Relaxed structures from a DFT study of these cases:
- N on O's site with added H near the interface of amorphous SiO2 on amorphous InGaZnO4
- N on O's site near the interface of amorphous SiO2 on amorphous InGaZnO4

They can include metastable forms and reference structures, such as a clean host or a free molecule. Learned potentials proposed many of the starting structures, and made any amorphous part.

A periodic cell (Ga20HIn20NO149Si35Zn20, charge +4, net moment 2 μB), relaxed in r2SCAN:
246
Lattice="11 0 0 0 11 0 0 0 26.3236" pbc="T T T"
Si 9.374 10.023 0.091
O 7.709 10.041 0.232
O 6.757 1.859 0.337
Zn 8.797 2.012 0.321
O 4.612 10.262 0.347
O 9.968 0.488 0.515
Zn 0.555 5.733 0.462
O 1.652 7.394 0.545
O 4.666 3.661 0.592
Ga 6.251 0.135 0.708
O 1.944 2.41 0.651
O 1.874 10.285 0.694
In 5.491 5.78 0.96
O 9.651 5.827 1.086
O 6.804 7.408 1.129
O 10.066 8.948 1.096
In 0.84 0.865 1.562
Zn 3.009 3.723 1.806
Ga 0.953 8.68 1.841
In 8.775 7.468 1.926
O 9.279 2.927 1.964
O 1.16 4.738 2.132
Zn 4.505 9.611 2.526
O 6.118 10.986 2.507
O 4.293 5.517 2.616
Ga 10.72 3.715 2.72
O 2.613 8.621 2.815
Zn 7.959 2.317 3.144
O 10.906 7.502 3.066
O 0.573 10.365 3.059
O 3.504 0.127 3.29
O 0.641 2.155 3.355
O 6.249 2.944 3.467
O 3.543 2.978 3.533
Zn 3.641 7.132 3.611
O 8.183 8.556 3.639
Ga 5.37 4.534 3.78
O 6.934 5.64 3.848
Zn 0.825 5.949 3.79
Zn 7.342 10.258 3.83
In 5.021 1.334 3.982
O 5.133 8.366 4.026
Ga 2.193 10.103 4.047
O 8.545 0.82 4.218
O 10.278 4.54 4.341
Ga 2.198 2.377 4.584
In 10.614 0.663 4.658
Zn 6.769 7.439 4.71
In 9.939 8.238 4.801
O 2.375 6.317 4.864
In 8.368 4.95 5.164
O 1.78 0.724 5.32
O 6.134 10.95 5.284
O 4.767 4.908 5.493
O 2.677 9.16 5.59
O 10.835 9.851 5.674
O 1.73 3.664 5.843
O 8.585 6.959 5.834
Zn 4.924 9.322 5.777
O 4.597 2.128 5.978
Ga 3.002 5.01 6.147
O 0.169 7.09 6.131
In 7.757 1.083 6.344
O 7.313 3.288 6.252
Zn 10.84 3.589 6.252
O 9.946 1.804 6.351
Ga 1.902 7.658 6.385
Ga 5.441 3.668 6.718
O 6.086 7.913 6.715
O 8.32 10.062 7.023
O 9.434 4.733 7.085
In 2.076 10.579 7.164
O 3.08 6.495 7.327
Ga 4.65 0.925 7.36
Ga 9.935 6.551 7.416
Zn 10.119 10.152 7.433
O 4.28 10.123 7.5
O 3.764 4.006 7.793
Zn 5.111 6.632 7.824
Ga 7.42 8.636 7.766
O 6.339 1.2 7.973
O 6.258 4.87 8.021
Ga 7.975 3.943 8.068
O 1.607 8.675 8.103
O 2.988 1.23 8.199
O 0.412 0.121 8.359
Zn 10.361 1.742 8.38
O 8.649 7.409 8.542
Ga 2.462 2.939 8.553
O 0.632 3.278 8.591
O 0.301 6.141 8.709
O 8.593 2.355 8.806
In 2.235 6.937 9.309
O 4.37 7.629 9.42
O 6.857 9.3 9.421
Ga 10.825 4.624 9.623
In 4.665 9.612 9.6
Zn 4.936 4.289 9.689
O 8.908 4.812 9.746
Ga 6.527 1.256 9.817
Zn 0.938 9.638 9.827
O 6.294 3.053 10.162
Ga 8.136 6.489 10.162
O 3.155 2.996 10.296
O 5.025 0.43 10.4
O 3.566 5.581 10.5
O 10.336 10.389 10.63
O 6.442 6.156 10.678
In 8.443 9.645 10.722
O 2.705 10.097 10.671
In 8.209 3.088 10.961
O 1.335 7.945 10.978
O 7.824 0.809 11.122
In 3.161 1.091 11.075
O 0.639 4.97 11.234
Ga 4.834 6.801 11.184
O 10.119 2.627 11.372
O 9.154 7.361 11.4
Zn 2.534 4.304 11.543
Ga 10.577 0.874 11.715
O 1.297 1.425 12.038
O 4.618 8.483 12.09
In 0.139 6.823 12.27
In 2.516 8.966 12.524
O 7.674 9.32 12.575
Zn 0.074 3.763 12.745
N 7.38 4.167 12.677
O 6.286 3.678 13.022
O 3.578 0.904 13.125
O 4.448 5.914 13.095
O 9.834 0.013 13.244
Zn 7.805 0.413 13.156
Ga 5.988 8.986 13.219
Zn 8.518 7.684 13.31
O 2.272 4.375 13.43
O 2.111 7.043 13.434
O 10.233 5.39 13.58
H 5.218 5.593 13.604
O 10.347 8.324 13.604
O 5.981 10.782 13.63
O 1.231 10.139 13.818
Si 2.977 5.75 13.936
In 1.681 1.306 14.11
Si 10.636 9.83 14.085
Si 4.665 0.495 14.247
O 10.854 2.483 14.177
O 6.639 7.564 14.211
O 8.105 1.923 14.437
O 3.905 10.162 14.92
O 5.043 1.761 15.099
Si 9.527 2.422 15.098
Si 9.798 5.379 15.144
In 6.492 3.133 15.228
O 6.331 5.145 15.272
O 8.64 6.525 15.305
O 9.109 3.947 15.542
O 3.407 5.746 15.489
Si 6.996 6.573 15.481
O 10.146 9.995 15.623
O 2.247 1.753 15.96
O 0.074 5.627 16.082
O 9.89 1.512 16.369
Si 4.009 9.875 16.535
Si 9.554 10.976 16.771
O 4.551 3.812 16.919
O 6.613 7.258 16.88
O 4.199 8.333 16.881
O 5.406 10.58 16.894
O 7.944 10.86 16.866
Si 3.616 5.161 16.99
O 2.73 10.5 17.27
Si 2.469 1.114 17.404
O 6.372 1.969 17.459
Si 6.609 0.325 17.625
O 2.137 4.853 17.582
Si 0.614 5.437 17.599
Si 5.282 7.51 17.779
Si 4.984 2.705 18.029
O 4.47 6.122 17.987
O 3.791 1.666 18.186
O 10.224 10.69 18.198
O 0.621 6.91 18.269
O 1.238 1.396 18.381
O 10.606 4.449 18.393
Si 10.956 0.8 19.135
O 5.826 8.28 19.106
O 6.56 10.886 19.176
O 9.937 2.038 19.386
O 5.414 3.377 19.412
O 2.625 8.002 19.648
Si 10.335 3.566 19.727
Si 1.128 7.368 19.726
Si 5.859 9.666 19.995
O 4.294 9.936 20.311
O 0.16 8.48 20.392
O 0.408 0.117 20.508
O 3.166 4.271 20.454
O 0.698 3.511 20.597
O 9.124 4.199 20.621
Si 4.733 4.028 20.714
O 1.184 6.066 20.681
Si 3.32 8.786 20.892
O 5.42 5.472 20.984
Si 1.736 4.617 21.106
Si 0.627 9.746 21.305
O 6.583 9.582 21.433
O 2.169 9.519 21.745
O 4.09 7.688 21.816
O 4.929 3.055 21.988
Si 8.804 3.985 22.187
Si 5.036 6.45 22.21
O 7.521 3.049 22.449
O 1.874 4.633 22.719
O 10.804 9.852 22.669
O 6.035 0.851 22.781
O 6.421 7.032 22.778
O 8.898 8.065 22.822
Si 6.093 2.447 22.923
O 10.158 3.418 22.876
Si 6.697 10.378 22.857
O 8.535 5.407 22.967
O 8.291 10.623 23.092
Si 7.931 6.874 23.277
O 4.335 5.51 23.357
Si 9.421 9.512 23.358
Si 2.9 4.974 23.902
O 6.048 9.58 24.101
Si 10.577 3.377 24.431
O 5.778 2.876 24.47
O 0.715 2.246 24.675
O 2.966 3.601 24.795
O 2.369 6.234 24.793
O 7.837 6.922 24.914
O 9.72 9.497 24.948
O 10.913 4.829 25.124
O 2.917 8.992 25.085
O 2.971 0.827 25.156
O 9.126 3.09 25.163
Si 2.199 2.275 25.349
In 6.333 8.338 25.638
In 8.771 5.173 25.675
Si 2.842 7.483 25.715
Si 3.096 10.382 25.93
Si 5.944 3.182 26.037
O 4.415 7.206 26.153
O 6.891 4.506 26.296

A periodic cell (Ga20HIn20NO149Si35Zn20, charge +4), relaxed in r2SCAN:
246
Lattice="11 0 0 0 11 0 0 0 26.3236" pbc="T T T"
Si 9.368 10.022 0.071
O 7.705 10.047 0.211
O 6.753 1.873 0.316
Zn 8.783 2.003 0.287
O 4.596 10.287 0.322
Zn 0.599 5.755 0.401
O 9.96 0.49 0.482
O 1.67 7.42 0.528
O 1.97 2.416 0.618
O 4.67 3.684 0.574
O 1.856 10.3 0.646
Ga 6.241 0.146 0.671
In 5.507 5.796 0.966
O 9.709 5.811 1.129
O 6.849 7.398 1.113
O 10.063 8.945 1.072
In 0.831 0.897 1.515
Zn 3.023 3.736 1.773
Ga 0.947 8.723 1.802
O 9.242 2.99 1.896
In 8.805 7.463 1.957
O 1.19 4.759 2.073
O 6.103 0.018 2.468
Zn 4.494 9.668 2.478
Ga 10.682 3.794 2.632
O 4.278 5.555 2.609
O 2.599 8.663 2.788
O 0.554 10.405 3.011
Zn 7.931 2.4 3.1
O 10.921 7.558 3.086
O 3.483 0.184 3.23
O 0.601 2.221 3.286
O 3.536 3.043 3.538
O 6.222 3.006 3.477
Zn 3.635 7.178 3.549
Zn 0.857 5.974 3.673
O 8.197 8.584 3.654
Ga 5.353 4.597 3.797
O 6.91 5.719 3.839
Zn 7.363 10.307 3.762
In 4.995 1.382 3.966
O 5.104 8.422 3.989
Ga 2.176 10.159 3.99
O 8.527 0.887 4.147
O 10.297 4.621 4.284
Ga 2.135 2.443 4.506
In 10.577 0.725 4.588
Zn 6.748 7.515 4.666
O 2.363 6.326 4.842
In 9.966 8.308 4.829
In 8.383 5.034 5.119
O 6.137 0.008 5.204
O 1.763 0.785 5.236
O 4.766 4.963 5.538
O 2.618 9.202 5.555
Zn 4.96 9.417 5.703
O 10.859 9.958 5.665
O 1.692 3.686 5.825
O 8.644 7.011 5.895
O 4.63 2.154 6.02
Zn 10.787 3.636 6.143
O 7.323 3.365 6.229
Ga 2.98 4.998 6.153
Ga 1.981 7.631 6.248
In 7.704 1.119 6.274
O 9.918 1.858 6.306
O 0.194 7.331 6.326
Ga 5.458 3.68 6.707
O 6.083 7.945 6.671
O 8.256 10.043 6.839
In 1.958 10.637 7.045
O 9.454 4.781 7.099
O 3.043 6.523 7.341
O 4.272 10.211 7.355
Zn 10.011 10.151 7.392
Ga 4.621 1.004 7.455
Ga 9.89 6.615 7.453
Ga 7.411 8.668 7.735
O 3.643 4.01 7.778
Zn 5.067 6.719 7.756
O 6.348 1.272 8.041
Ga 8.005 3.946 7.998
O 2.889 1.22 8.187
O 6.197 4.715 8.184
O 0.331 0.064 8.334
Zn 10.352 1.732 8.287
O 2.026 8.867 8.409
Ga 2.352 2.918 8.546
O 8.537 7.396 8.636
O 0.549 3.27 8.661
O 8.581 2.358 8.763
O 0.21 6.19 8.796
In 2.155 6.901 9.341
O 4.603 7.635 9.442
In 3.987 9.568 9.377
O 7.104 9.581 9.373
Zn 4.656 4.376 9.514
Ga 6.621 0.374 9.662
Ga 10.758 4.634 9.664
O 8.834 4.722 9.821
Zn 0.917 9.681 9.885
O 4.866 0.302 10.137
Ga 8.097 6.395 10.24
O 3.135 3.031 10.266
O 3.504 5.663 10.539
O 5.95 3.316 10.734
In 8.706 9.309 10.722
O 10.382 10.449 10.726
In 8.146 2.815 10.796
O 2.562 10.193 10.893
O 7.675 0.79 11.117
In 3.199 1.149 11.12
O 6.532 6.195 11.075
O 1.341 7.931 11.05
Ga 4.853 6.84 11.204
O 0.612 4.921 11.27
O 9.222 7.284 11.427
O 9.959 2.573 11.59
Zn 2.514 4.301 11.574
Ga 10.64 0.888 11.836
N 5.663 3.394 11.99
O 1.321 1.588 12.105
O 4.563 8.458 12.18
In 0.19 6.77 12.348
O 7.712 9.296 12.513
In 2.506 8.939 12.639
O 6.679 3.272 12.688
Zn 0.052 3.727 12.781
Zn 7.86 0.352 13.116
O 3.651 1.004 13.14
O 4.447 5.872 13.127
Ga 6.015 8.984 13.157
O 9.866 0.013 13.337
Zn 8.554 7.704 13.37
O 2.277 4.347 13.467
O 2.097 7.003 13.523
O 10.171 5.355 13.604
O 10.385 8.336 13.631
O 6.019 10.778 13.597
H 5.23 5.593 13.658
O 1.262 10.185 13.894
Si 2.997 5.713 13.978
Si 4.735 0.526 14.24
In 1.758 1.375 14.161
Si 10.678 9.832 14.16
O 10.921 2.514 14.288
O 6.691 7.646 14.262
O 8.173 1.877 14.438
O 6.381 5.12 14.943
O 3.931 10.228 14.919
O 5.153 1.797 15.073
Si 9.568 2.381 15.146
In 6.623 3.13 15.194
Si 9.78 5.338 15.177
Si 6.986 6.532 15.427
O 8.636 6.49 15.359
O 3.438 5.724 15.529
O 9.069 3.905 15.579
O 10.186 9.946 15.698
O 2.358 1.786 16.003
O 0.079 5.571 16.083
O 9.922 1.48 16.421
Si 4.067 9.899 16.524
O 4.266 8.347 16.822
Si 9.603 10.942 16.833
O 4.645 3.857 16.945
O 6.545 7.025 16.881
O 5.465 10.609 16.867
O 7.996 10.827 16.927
Si 3.615 5.139 17.029
O 2.806 10.514 17.299
Si 2.548 1.128 17.442
O 6.446 1.981 17.465
Si 6.653 0.333 17.64
O 2.136 4.774 17.58
Si 0.628 5.397 17.6
Si 5.263 7.477 17.775
Si 5.067 2.728 18.042
O 4.367 6.155 18.051
O 3.87 1.694 18.213
O 0.661 6.883 18.245
O 10.296 10.665 18.248
O 1.303 1.395 18.403
O 10.607 4.428 18.392
O 5.858 8.287 19.055
Si 0.028 0.791 19.166
O 6.561 10.898 19.188
O 9.989 2.012 19.403
O 5.487 3.4 19.427
O 2.648 8.001 19.63
Si 10.362 3.549 19.734
Si 1.153 7.364 19.703
Si 5.873 9.656 19.983
O 4.309 9.917 20.299
O 3.209 4.292 20.443
O 0.189 8.484 20.365
O 0.49 0.119 20.538
O 0.736 3.515 20.587
O 9.135 4.173 20.602
Si 4.773 4.035 20.72
O 1.206 6.068 20.663
Si 3.344 8.763 20.887
O 5.478 5.467 21.009
Si 1.772 4.625 21.093
Si 0.664 9.725 21.31
O 6.593 9.559 21.421
O 4.123 7.667 21.797
O 2.197 9.474 21.762
O 4.934 3.043 21.981
Si 8.809 3.974 22.169
Si 5.072 6.445 22.227
O 7.53 3.034 22.432
O 1.899 4.652 22.704
O 10.828 9.829 22.664
O 6.048 0.839 22.763
O 6.436 7.04 22.826
O 8.912 8.058 22.797
Si 6.716 10.368 22.84
Si 6.102 2.435 22.913
O 10.167 3.414 22.854
O 8.539 5.403 22.915
O 8.313 10.62 23.049
Si 7.964 6.861 23.275
Si 9.434 9.503 23.337
O 4.358 5.508 23.363
Si 2.919 4.978 23.895
O 6.082 9.581 24.095
Si 10.579 3.388 24.41
O 5.783 2.875 24.453
O 0.719 2.259 24.657
O 2.982 3.597 24.768
O 2.389 6.23 24.798
O 7.907 6.91 24.913
O 9.712 9.492 24.928
O 2.966 0.828 25.106
O 9.131 3.103 25.144
O 10.916 4.843 25.098
O 2.928 8.995 25.053
Si 2.208 2.277 25.317
In 6.383 8.325 25.621
In 8.794 5.166 25.728
Si 2.867 7.495 25.703
Si 3.089 10.391 25.893
Si 5.946 3.197 26.019
O 4.439 7.223 26.143
O 6.893 4.519 26.276

A periodic cell (Ga20HIn20NO149Si35Zn20, charge +3, net moment 1 μB), relaxed in r2SCAN:
246
Lattice="11 0 0 0 11 0 0 0 26.3236" pbc="T T T"
Si 9.372 10.033 0.096
O 7.707 10.057 0.224
O 6.757 1.869 0.327
Zn 8.798 2.025 0.335
O 4.62 10.274 0.318
O 9.971 0.498 0.511
Zn 0.554 5.74 0.469
O 1.645 7.407 0.534
O 1.949 2.417 0.643
O 4.66 3.666 0.58
Ga 6.25 0.148 0.712
O 1.879 10.298 0.682
In 5.495 5.791 0.975
O 9.654 5.841 1.082
O 6.806 7.419 1.127
O 10.059 8.954 1.094
In 0.849 0.87 1.571
Zn 3.005 3.744 1.809
Ga 0.944 8.682 1.847
In 8.774 7.471 1.943
O 9.271 2.953 1.965
O 1.163 4.745 2.123
Zn 4.502 9.61 2.53
O 6.107 10.979 2.504
O 4.274 5.513 2.609
Ga 10.727 3.717 2.719
O 2.61 8.624 2.806
O 10.901 7.507 3.066
O 0.568 10.36 3.057
Zn 7.967 2.342 3.171
O 3.489 0.136 3.264
O 0.64 2.155 3.354
O 6.237 2.947 3.447
O 3.536 2.987 3.531
Zn 3.631 7.133 3.605
O 8.176 8.566 3.645
Ga 5.36 4.536 3.78
O 6.921 5.65 3.823
Zn 0.809 5.951 3.806
Zn 7.336 10.269 3.839
In 5.012 1.337 3.971
O 5.124 8.365 4.015
Ga 2.191 10.107 4.042
O 8.54 0.825 4.218
O 10.295 4.549 4.339
Ga 2.199 2.378 4.589
In 10.605 0.665 4.668
Zn 6.761 7.44 4.704
In 9.934 8.25 4.806
O 2.376 6.312 4.859
In 8.366 4.953 5.14
O 1.778 0.721 5.315
O 6.114 10.955 5.284
O 4.771 4.906 5.501
O 2.676 9.158 5.582
O 10.841 9.854 5.691
O 8.582 6.959 5.834
Zn 4.911 9.319 5.769
O 1.728 3.657 5.856
O 4.567 2.128 5.962
Ga 3.001 5.004 6.145
O 0.17 7.082 6.118
O 7.306 3.291 6.246
Zn 10.832 3.587 6.247
In 7.739 1.084 6.351
O 9.936 1.807 6.363
Ga 1.901 7.654 6.375
Ga 5.437 3.651 6.721
O 6.072 7.902 6.699
O 8.298 10.064 7.012
O 9.432 4.735 7.082
In 2.047 10.575 7.159
Ga 4.624 0.928 7.347
O 3.078 6.49 7.321
Ga 9.928 6.555 7.406
Zn 10.098 10.124 7.448
O 4.27 10.125 7.491
Ga 7.407 8.627 7.75
O 3.755 3.992 7.795
Zn 5.106 6.618 7.811
O 6.296 1.262 7.986
Ga 7.979 3.946 8.054
O 6.246 4.842 8.05
O 1.602 8.669 8.097
O 2.965 1.221 8.198
O 0.386 0.11 8.375
Zn 10.332 1.735 8.385
Ga 2.439 2.932 8.545
O 8.638 7.409 8.54
O 0.609 3.269 8.601
O 0.292 6.146 8.706
O 8.56 2.359 8.828
In 2.23 6.932 9.297
O 4.37 7.628 9.408
O 6.835 9.305 9.398
Ga 10.815 4.631 9.617
In 4.652 9.616 9.577
Zn 4.914 4.258 9.669
O 8.901 4.807 9.749
Ga 6.5 1.273 9.835
Zn 0.924 9.63 9.825
Ga 8.138 6.491 10.161
O 3.136 2.984 10.29
O 6.242 3.043 10.287
O 5.019 0.413 10.424
O 3.559 5.572 10.47
O 6.458 6.175 10.722
In 8.424 9.672 10.684
O 2.694 10.091 10.662
O 10.339 10.372 10.672
In 8.192 3.102 10.976
O 1.339 7.933 10.979
O 7.807 0.805 11.132
In 3.151 1.082 11.07
Ga 4.824 6.804 11.149
O 0.633 4.953 11.233
O 10.087 2.608 11.421
O 9.184 7.325 11.4
Zn 2.526 4.307 11.527
Ga 10.572 0.862 11.741
O 1.296 1.419 12.054
O 4.611 8.469 12.097
In 0.147 6.81 12.269
In 2.515 8.96 12.513
O 7.673 9.296 12.542
Zn 0.083 3.745 12.748
N 7.476 4.265 12.723
O 4.444 5.906 13.049
O 3.594 0.869 13.121
O 6.344 3.887 13.1
Zn 7.798 0.384 13.154
Ga 6.005 8.929 13.208
O 9.827 0.003 13.279
H 5.175 5.315 13.311
Zn 8.524 7.657 13.268
O 2.293 4.357 13.425
O 2.128 7.033 13.439
O 10.26 5.377 13.594
O 10.346 8.306 13.615
O 5.996 10.715 13.687
O 1.228 10.123 13.831
Si 2.994 5.736 13.922
In 1.701 1.28 14.117
Si 10.632 9.81 14.099
O 10.884 2.469 14.193
O 6.682 7.491 14.181
Si 4.681 0.474 14.251
O 8.119 1.929 14.421
O 3.878 10.185 14.955
O 5.084 1.765 15.056
Si 9.545 2.409 15.091
Si 9.824 5.37 15.153
In 6.531 3.133 15.252
O 8.679 6.516 15.345
O 6.399 5.118 15.493
O 3.435 5.731 15.475
Si 7.036 6.567 15.508
O 9.145 3.933 15.552
O 10.151 9.967 15.645
O 2.268 1.739 15.971
O 0.109 5.617 16.082
O 9.886 1.493 16.366
Si 3.99 9.878 16.559
O 6.632 7.364 16.847
Si 9.549 10.961 16.772
O 4.522 3.783 16.923
O 4.176 8.336 16.906
O 5.39 10.579 16.92
O 7.937 10.851 16.861
Si 3.645 5.165 16.979
O 2.714 10.494 17.309
Si 2.466 1.111 17.422
O 6.366 1.962 17.462
Si 6.607 0.32 17.627
O 2.168 4.894 17.599
Si 0.636 5.449 17.601
Si 5.303 7.528 17.764
Si 4.977 2.696 18.035
O 4.534 6.115 17.958
O 3.788 1.654 18.214
O 10.207 10.692 18.21
O 0.614 6.926 18.267
O 1.227 1.403 18.385
O 10.634 4.454 18.397
Si 10.944 0.805 19.138
O 5.835 8.28 19.109
O 6.575 10.888 19.181
O 9.932 2.049 19.388
O 5.418 3.377 19.412
O 2.628 8.005 19.646
Si 10.344 3.575 19.728
Si 1.13 7.375 19.723
Si 5.869 9.667 19.995
O 4.304 9.938 20.307
O 3.169 4.27 20.45
O 0.165 8.486 20.395
O 0.394 0.124 20.514
O 0.703 3.509 20.604
O 9.133 4.214 20.616
Si 4.736 4.029 20.711
O 1.185 6.067 20.67
Si 3.326 8.79 20.887
O 5.419 5.476 20.977
Si 1.741 4.621 21.104
Si 0.63 9.752 21.308
O 6.594 9.586 21.43
O 2.176 9.534 21.734
O 4.09 7.691 21.811
O 4.931 3.056 21.984
Si 8.807 3.998 22.183
Si 5.04 6.454 22.205
O 7.522 3.062 22.434
O 1.88 4.649 22.714
O 10.817 9.848 22.677
O 6.048 0.857 22.774
O 6.426 7.04 22.758
O 8.9 8.074 22.821
Si 6.099 2.454 22.921
O 10.155 3.427 22.874
Si 6.711 10.384 22.853
O 8.537 5.421 22.952
O 8.306 10.635 23.076
Si 7.93 6.883 23.276
O 4.341 5.514 23.35
Si 9.427 9.518 23.362
Si 2.904 4.985 23.901
O 6.067 9.576 24.086
Si 10.575 3.388 24.432
O 5.784 2.886 24.462
O 0.717 2.259 24.665
O 2.967 3.608 24.784
O 2.374 6.249 24.78
O 7.829 6.927 24.909
O 9.717 9.507 24.949
O 2.97 0.837 25.138
O 10.912 4.841 25.117
O 2.918 9.001 25.074
O 9.126 3.097 25.164
Si 2.199 2.284 25.346
In 6.327 8.356 25.65
In 8.769 5.182 25.685
Si 2.841 7.495 25.714
Si 3.098 10.394 25.92
Si 5.943 3.192 26.034
O 4.412 7.214 26.153
O 6.886 4.518 26.288

A periodic cell (Ga20HIn20NO149Si35Zn20, charge +4), relaxed in r2SCAN:
246
Lattice="11 0 0 0 11 0 0 0 26.3236" pbc="T T T"
Si 9.384 10.029 0.095
O 7.718 10.046 0.226
O 6.766 1.863 0.349
Zn 8.806 2.022 0.344
O 4.641 10.254 0.333
O 9.979 0.493 0.525
Zn 0.539 5.73 0.492
O 1.641 7.393 0.544
O 4.671 3.655 0.598
Ga 6.266 0.139 0.731
O 1.961 2.428 0.66
O 1.896 10.299 0.701
In 5.486 5.778 0.958
O 9.634 5.839 1.083
O 6.796 7.41 1.143
O 10.064 8.948 1.102
In 0.859 0.877 1.568
Zn 3.005 3.728 1.831
In 8.768 7.473 1.946
Ga 0.939 8.677 1.854
O 9.259 2.923 1.997
O 1.124 4.734 2.171
Zn 4.521 9.597 2.543
O 6.129 10.975 2.524
O 4.279 5.505 2.613
Ga 10.688 3.707 2.775
O 2.595 8.607 2.822
O 10.878 7.502 3.086
O 0.582 10.37 3.05
Zn 7.947 2.3 3.179
O 3.513 0.108 3.291
O 0.636 2.152 3.373
O 6.238 2.932 3.507
O 3.528 2.972 3.554
Zn 3.619 7.118 3.619
O 8.164 8.534 3.675
Ga 5.348 4.523 3.788
Zn 0.79 5.946 3.806
O 6.916 5.614 3.911
Zn 7.339 10.252 3.875
In 5.012 1.322 4.015
O 5.113 8.348 4.029
Ga 2.196 10.091 4.051
O 8.539 0.808 4.253
O 10.211 4.538 4.389
In 10.618 0.63 4.646
Ga 2.187 2.378 4.618
Zn 6.741 7.422 4.718
In 9.907 8.19 4.847
O 2.341 6.32 4.876
O 1.796 0.707 5.329
In 8.293 4.915 5.294
O 6.122 10.947 5.3
O 4.712 4.914 5.485
O 2.682 9.143 5.595
O 10.871 9.806 5.646
Zn 4.924 9.34 5.78
O 1.686 3.664 5.87
O 8.567 6.93 5.907
O 4.54 2.135 6.001
Zn 10.778 3.603 6.235
Ga 2.958 5.015 6.161
O 0.148 7.046 6.18
O 9.995 1.793 6.313
In 7.811 1.089 6.412
O 7.24 3.276 6.354
Ga 1.875 7.657 6.39
Ga 5.391 3.7 6.723
O 6.085 7.945 6.707
O 8.372 10.005 6.993
O 9.367 4.66 7.207
In 2.097 10.562 7.165
O 3.065 6.508 7.342
Ga 4.626 0.928 7.375
Zn 10.17 10.075 7.417
Ga 9.921 6.473 7.466
O 4.253 10.121 7.518
O 3.706 4.009 7.786
Zn 5.084 6.674 7.8
Ga 7.45 8.607 7.753
O 6.328 1.072 7.933
O 6.164 4.969 8.016
O 1.58 8.657 8.113
O 0.433 0.082 8.344
O 2.979 1.224 8.261
Zn 10.381 1.7 8.339
Ga 7.846 3.822 8.283
Ga 2.433 2.937 8.565
O 8.636 7.364 8.579
O 8.556 2.1 8.656
O 0.611 3.215 8.704
O 0.279 6.085 8.774
In 2.232 6.947 9.316
O 4.44 7.681 9.438
O 6.926 9.317 9.419
Zn 4.913 4.27 9.64
In 4.757 9.687 9.613
Ga 6.758 1.295 9.707
Ga 10.782 4.565 9.702
O 6.543 3.178 9.833
Zn 0.983 9.69 9.837
O 8.864 4.735 9.865
Ga 8.153 6.478 10.191
O 3.227 3.05 10.284
O 5.154 0.558 10.358
O 3.596 5.623 10.502
O 10.375 10.459 10.643
In 8.512 9.653 10.708
O 2.777 10.136 10.657
O 6.536 6.139 10.927
In 3.225 1.127 11.02
O 1.367 7.994 10.985
O 7.881 0.895 11.177
Ga 4.879 6.835 11.163
O 0.67 4.998 11.265
O 10.021 2.743 11.434
In 8.046 3.227 11.358
O 9.194 7.395 11.395
Zn 2.566 4.339 11.542
Ga 10.548 0.982 11.689
O 1.299 1.524 11.973
O 4.654 8.52 12.088
O 5.27 3.502 12.303
In 0.169 6.861 12.271
In 2.564 9.008 12.516
O 7.701 9.372 12.551
N 6.325 3.4 12.837
Zn 0.131 3.819 12.777
O 3.582 0.867 13.081
O 4.462 5.975 13.124
O 9.874 0.074 13.245
Zn 7.844 0.408 13.155
Ga 6.018 9.031 13.203
Zn 8.55 7.748 13.297
O 2.285 4.421 13.435
O 2.116 7.088 13.451
O 10.184 5.431 13.572
O 10.371 8.369 13.595
O 6.007 10.817 13.65
H 5.231 5.713 13.683
O 1.262 10.18 13.782
Si 2.989 5.796 13.944
In 1.691 1.339 14.049
Si 10.672 9.878 14.065
Si 4.657 0.493 14.232
O 10.883 2.537 14.194
O 6.705 7.663 14.238
O 8.135 1.985 14.373
O 3.912 10.15 14.895
O 6.391 5.168 14.954
O 4.989 1.781 15.075
Si 9.543 2.458 15.09
In 6.467 3.135 15.172
Si 9.803 5.405 15.152
Si 7.014 6.574 15.427
O 8.658 6.55 15.358
O 9.102 3.975 15.541
O 3.423 5.773 15.5
O 10.194 10.032 15.609
O 2.222 1.735 15.923
O 0.1 5.613 16.068
O 9.87 1.541 16.361
Si 4.029 9.873 16.513
O 5.424 10.593 16.849
O 7.96 10.853 16.821
Si 9.571 10.994 16.752
O 4.641 3.867 16.888
O 6.557 7.083 16.87
O 4.234 8.332 16.852
Si 3.614 5.161 16.99
O 2.76 10.505 17.257
Si 2.474 1.118 17.371
O 6.397 1.973 17.413
Si 6.63 0.325 17.587
O 2.142 4.781 17.551
Si 0.634 5.412 17.589
Si 5.266 7.48 17.778
Si 5.019 2.72 17.994
O 4.393 6.137 18.03
O 3.8 1.71 18.116
O 0.682 6.89 18.244
O 10.227 10.705 18.183
O 1.258 1.385 18.371
O 10.609 4.455 18.396
Si 10.97 0.802 19.128
O 5.86 8.278 19.064
O 6.581 10.885 19.136
O 9.954 2.042 19.379
O 5.436 3.361 19.394
O 2.66 8.012 19.624
Si 10.342 3.57 19.734
Si 1.173 7.36 19.705
Si 5.891 9.663 19.966
O 4.329 9.933 20.286
O 3.178 4.215 20.439
O 0.195 8.467 20.368
O 0.405 0.107 20.499
O 0.705 3.511 20.599
O 9.136 4.198 20.637
Si 4.749 4.003 20.702
O 1.239 6.059 20.657
Si 3.349 8.791 20.875
O 5.409 5.46 20.958
Si 1.762 4.603 21.099
Si 0.646 9.734 21.29
O 6.622 9.584 21.398
O 2.195 9.529 21.718
O 4.113 7.689 21.796
O 4.96 3.039 21.978
Si 8.824 3.981 22.208
Si 5.052 6.442 22.189
O 7.543 3.042 22.465
O 1.901 4.636 22.709
O 6.452 7.017 22.718
O 10.833 9.82 22.661
O 6.063 0.836 22.774
O 8.923 8.051 22.837
Si 6.728 10.362 22.837
Si 6.114 2.431 22.928
O 10.179 3.416 22.892
O 8.554 5.399 22.996
O 8.322 10.613 23.07
O 4.356 5.515 23.348
Si 7.937 6.871 23.28
Si 9.448 9.502 23.359
Si 2.918 4.986 23.899
O 6.081 9.539 24.061
O 5.784 2.855 24.473
Si 10.592 3.38 24.451
O 0.735 2.252 24.69
O 2.981 3.615 24.796
O 2.381 6.25 24.775
O 7.808 6.924 24.913
O 9.742 9.512 24.949
O 10.925 4.834 25.139
O 2.92 9 25.09
O 2.995 0.841 25.168
O 9.141 3.091 25.18
Si 2.22 2.288 25.359
In 8.769 5.181 25.669
Si 2.837 7.489 25.719
In 6.323 8.355 25.655
Si 3.112 10.39 25.936
Si 5.949 3.178 26.04
O 4.408 7.211 26.163
O 6.889 4.509 26.285
